{"compound": "anatase TiO2 with 1 Zn for Ti and 2 F for O in 8 formula units", "system": "lowest arrangement found, stress-free, space group P-42m, the ideal anatase cell's axes a ≤ b", "method": "GGA-PBEsol", "remark": "the same calculation in r2SCAN+rVV10 missed its lab check", "soft TO mode frequency for E ∥ a [cm-1]": 71, "soft TO mode frequency for E ∥ b [cm-1]": 71, "soft-mode frequency (E ∥ c) [cm-1]": 285, "fractional soft-mode contribution to ε_ion along a": 0.12, "relative weight of the soft mode in the phonon part of the permittivity (E ∥ b)": 0.12, "c-axis soft-mode contribution normalized to the c-axis ionic dielectric constant": 0.31}
{"compound": "cristobalite-like GeSe2", "space_group": "I-42d", "system": "Ti-on-Ge substitution, using elemental reference phases for the atomic chemical potentials", "method": "rev-vdW-DF2 with HSE06 band edges", "remark": "not checked against measurements", "E_form (EF at midgap) [eV]": -1.76, "thermodynamically stable charge state at EF = E_VBM + Eg/2 [e]": 0.00}
{"compound": "bixbyite In2O3", "space_group": "Ia-3", "system": "Ni on In's site, charge 0, spin 1/2, on the In site with 6 O at a mean 2.18 Å, about Ci symmetry, nucleus: In with 6 O at 2.12 to 2.24 Å, 3.79 Å from the atom with the most spin, mean of 2 alike", "method": "PBEsol on HSE06 geometries", "NQCC of ¹¹⁵In [MHz]": -130, "Voronoi spin population of the atom [electrons]": 0.000}
{"compound": "*CCHCCH2O → *CCHCCHO + *H over Ru(10-11)", "method": "RPBE//rev-vdW-DF2", "remark": "not checked against measurements", "reaction energy E_rxn, non-interacting separate adsorbates [eV]": -0.45}